Computed values

With rev-vdW-DF2, we obtain for the LaPt₂SiZn(100) surface (P4/nmm, #129) (6.3 Å slab) a calculated bandgap energy of 0.00 eV. Calculations on an yttrium dopant on a strontium site (Y_Sr) in Ag₅Sr (F4̄3m, #216) (1 out of 4) with r2SCAN-L (remark: doubtful: it includes the strain energy of another functional's geometry) yield a substitutional energy of 0.10 eV.